DFT results

| Crystal | Symmetry | Case | Theory | Polycrystalline transverse sound velocity [km s⁻¹] | Debye temperature from elastic wave velocities [K] |
|---|---|---|---|---|---|
| Nb6GeSb | Pm-3 | 1 + 1 superlattice | PBEsol | 2.797 | 361.0 |
| C1 Mg1 Zn1 | P4/mmm, tetragonal | 2 + 2 superlattice | PBEsol | 4.168 | 597.2 |
| B1 Pt2 | Pnnm, orthorhombic | - | PBEsol | 1.942 | 278.6 |
| Cr1 Mo1 P2 | P-3m1, trigonal | 1 + 1 superlattice | HSE06 | 5.050 | 705.8 |